atomic H adsorbed on Al/Sc-terminated Al3Sc(111) precovered with 3.0 (Cp) per nm², simulation cell of 2.03 nm² in the surface plane | rev-vdW-DF2 (remark: the surface itself rearranges; may include a further rebuilding of the surface) | shortest bond from adsorbate H to surface Al 1.90 Å | shortest bond from adsorbate H to surface Sc 2.04 Å